First-principles data

* α-cristobalite SiO2(101) with 4.9 single silanols per nm², reaction O-Ge(OEt)3* + H2O → O-Ge(OH)(OEt)2* + EtOH (co-reactant's ligand exchange; following O-H* + Ge(OEt)4 → O-Ge(OEt)3* + EtOH; the grafted Ge is bonded to one O of the surface), 1.63 nm² cell: r2SCAN+rVV10 (remark: this method missed its lab check on barriers; a higher saddle may lie on the way) activation energy Ea measured from the adsorbed state 0.82 eV, transition-state energy relative to the separated reactants 0.04 eV, reverse barrier height measured from the adsorbed product state 0.58 eV, overall barrier for reaction and desorption, taken as the largest uphill energy difference from any earlier to any later state 1.13 eV